Simulation summary

Within r2SCAN, NaTiTaSi2O12S (space group Cc, No. 9) is found to have a shear modulus of 52 GPa and a Young's modulus (Y) of 132 GPa.

Within r2SCAN+rVV10, OsSbTe (space group P21/c, No. 14) is found to have a shear modulus of 92 GPa and a Young's modulus (Y) of 225 GPa.

Within r2SCAN, lanthanum calcium oxoborate (Ca4LaO(BO3)3) (space group Cm, No. 8) is found to have a shear modulus of 41 GPa and a Young's modulus (Y) of 109 GPa.

Within r2SCAN+rVV10, Ru2RbS2 (space group I4/mmm, No. 139) is found to have a shear modulus of 45 GPa and a Young's modulus (Y) of 112 GPa.

ScNi4Sn (space group F-43m) was studied in r2SCAN, where its shear modulus equals 66 GPa and its Young's modulus (Y) equals 174 GPa.

Within r2SCAN, Ba5B3O9F (space group Pnma, No. 62) is found to have a shear modulus of 24 GPa and a Young's modulus (Y) of 63 GPa.

ferrous dititanate (FeTi2O5) (space group Cmcm, No. 63) was studied in r2SCAN, where its shear modulus equals 62 GPa and its Young's modulus (Y) equals 168 GPa.

TiAl3-type Pd3Ta was studied in LDA, where its shear modulus equals 106 GPa and its Young's modulus (Y) equals 280 GPa.

Within r2SCAN, Ru2CoSc3 (space group Cmmm, No. 65) is found to have a shear modulus of 60 GPa and a Young's modulus (Y) of 157 GPa.

Zn3Tb2Ca (space group P4/mmm, No. 123) was studied in r2SCAN+rVV10, where its shear modulus equals 32 GPa and its Young's modulus (Y) equals 80 GPa.

barium gallate (BaGa2O4) (space group P21, No. 4) was studied in r2SCAN, where its shear modulus equals 35 GPa and its Young's modulus (Y) equals 91 GPa.

Within r2SCAN, AuCu2 (space group Cmcm, No. 63) is found to have a shear modulus of 41 GPa and a Young's modulus (Y) of 113 GPa.

Within r2SCAN, TiIr2 (space group I41/amd) is found to have a shear modulus of 133 GPa and a Young's modulus (Y) of 345 GPa.

Within r2SCAN, TiIr (space group P4/mmm) is found to have a shear modulus of 90 GPa and a Young's modulus (Y) of 242 GPa.

Within r2SCAN+rVV10, trirutile Cr2TeO6 is found to have a shear modulus of 115 GPa and a Young's modulus (Y) of 296 GPa.

Pd5Ca6 (space group Immm, No. 71) was studied in r2SCAN, where its shear modulus equals 22 GPa and its Young's modulus (Y) equals 58 GPa.

PdNiAs (space group P-62m, No. 189) was studied in r2SCAN, where its shear modulus equals 27 GPa and its Young's modulus (Y) equals 78 GPa.

AuY3 (space group Pnma, No. 62) was studied in r2SCAN, where its shear modulus equals 21 GPa and its Young's modulus (Y) equals 56 GPa.

NiPt2 (space group I4/mmm) was studied in r2SCAN, where its shear modulus equals 98 GPa and its Young's modulus (Y) equals 260 GPa.

Within r2SCAN, TlPdLa (space group P-62m, No. 189) is found to have a shear modulus of 26 GPa and a Young's modulus (Y) of 70 GPa.

Within r2SCAN, Sr3GeO5 (space group P4/ncc, No. 130) is found to have a shear modulus of 43 GPa and a Young's modulus (Y) of 101 GPa.

Within r2SCAN, Ru2Y5O12 (space group C2/m, No. 12) is found to have a shear modulus of 74 GPa and a Young's modulus (Y) of 195 GPa.

Within r2SCAN+U, Ca5MnO6 (space group C2/m) is found to have a shear modulus of 76 GPa and a Young's modulus (Y) of 189 GPa.

Within r2SCAN+rVV10, SnPb31Se32 (space group Pm-3m, No. 221) is found to have a shear modulus of 31 GPa and a Young's modulus (Y) of 77 GPa.

Within r2SCAN, PdCo2Se4 (space group Fd-3m, No. 227) is found to have a shear modulus of 27 GPa and a Young's modulus (Y) of 74 GPa.

Within r2SCAN, TaCoB (space group P-62m) is found to have a shear modulus of 177 GPa and a Young's modulus (Y) of 441 GPa.

Within r2SCAN, Al11Ba (space group I41/amd, No. 141) is found to have a shear modulus of 31 GPa and a Young's modulus (Y) of 80 GPa.

Pb4GeTeS4 (space group R-3m, No. 166) was studied in r2SCAN+rVV10, where its shear modulus equals 34 GPa and its Young's modulus (Y) equals 84 GPa.

GeC6P2H18Cl4 (space group P21/c, No. 14) was studied in r2SCAN+rVV10, where its shear modulus equals 7 GPa and its Young's modulus (Y) equals 17 GPa.

TiSmO3Cl (space group C2/m, No. 12) was studied in r2SCAN, where its shear modulus equals 41 GPa and its Young's modulus (Y) equals 108 GPa.

Within r2SCAN+U, CaCo4O8 (space group C2/m) is found to have a shear modulus of 60 GPa and a Young's modulus (Y) of 150 GPa.

Within r2SCAN+U, trititanium pentaoxide (Ti3O5) (space group C2/m, No. 12) is found to have a shear modulus of 58 GPa and a Young's modulus (Y) of 153 GPa.